First-principles data

With r2SCAN, we obtain for cubic PbSrInSbO6 (space group #216) (on the lattice of PbSrBiSbO6) (remark: doubtful) a hole mass (harmonic mean over directions) of 1.375 m_e. Calculations on Mg2SnZnO4 (space group P2/m) (at 16 GPa) with HSE06 yield a volume of 10.3 Å³ per atom. Calculations on orthorhombic Ni4TiSi3 (space group #35) with MACE-MPA-0 (machine-learned potential) (remark: without LO-TO splitting) yield a top optical phonon of 290 cm⁻¹. With r2SCAN, we obtain for cubic gold (Au) (space group #225) (+1.2% uniaxial strain along [110]) (remark: doubtful: the k-mesh, or the interpolation on it, may be too coarse) an energy relative to the unstrained cell of -0.793 meV/atom and a uniaxial stress, positive in tension of -0.596 GPa. Calculations on TiMoN2 (space group R-3m) with optPBE-vdW yield an energy of formation of -1.07 eV per atom. With mBEEF, we obtain for trigonal TiTa2W6 (space group #162) (remark: doubtful: it includes the strain energy of another functional's geometry) an energy of formation of -0.07 eV per atom. With r2SCAN+D3(BJ), we obtain for trigonal ordered VPtSe3.5Te0.5 (space group #156) (no spin) a lattice constant a of 3.576 Å, a lattice constant c of 23.68 Å, a density of 7.424 g/cm³ and a mean distance to the nearest neighbour of 2.514 Å. Calculations on rhombohedral Sc4AuCu2Ga (space group #166) with PBEsol (remark: without LO-TO splitting) yield a top optical phonon of 232 cm⁻¹. With PET-OMat-S (machine-learned potential), we obtain for trigonal CsPdO6Br (space group #149) (+1.5% biaxial strain in the (11-20) plane) a volume of 17.4 Å³ per atom. With mBEEF, we obtain for MoCoGe (space group P63/mmc) (at 6 GPa) (remark: doubtful: it includes the strain energy of another functional's geometry) an enthalpy relative to the Pnma structure of 129.3 meV/atom. Calculations on trigonal ordered In0.625Ga0.25Al0.125N (space group #156) with PET-OMAD-S+D3(BJ) (machine-learned potential) yield a volume of 13.6 Å³ per atom. Calculations on monoclinic MgCd3Zn2O6 (space group #8) with HSE06 yield a computed smallest direct gap of 1.810 eV. With B3LYP, we obtain for cubic Ba2TiSnO6 (space group #225) a computed smallest direct gap of 4.975 eV. Calculations on famatinite Cu3SbS4 (+0.8% uniaxial strain along [110]) with PBEsol yield a density of states within about 0.2 eV of the Fermi level of 0.256 states/eV per atom, an energy relative to the unstrained cell of 0.269 meV/atom and a uniaxial stress, positive in tension of 0.595 GPa. Calculations on C18H10S4 (space group P-1) (at 4 GPa) with r2SCAN+rVV10 yield a volume of 9.9 Å³ per atom. Calculations on ZrVCu2Ga4 (space group P4mm) (-3% uniaxial strain along [100]) with PET-OMat-S (machine-learned potential) yield an energy relative to the unstrained cell of 3.698 meV/atom and a uniaxial stress, positive in tension of -2.442 GPa.